Within DD-RSH-CAM, a H-for-O substitution (HO) in ordered PbZr$_{0.5}$Ti$_{0.5}$O$_{3}$ in R3m (on the 9b site with 1 Ti + 1 Zr neighbours at a mean 2.05 Å) (remark: this method missed its lab check) is found to have a highest stable charge of 1 e.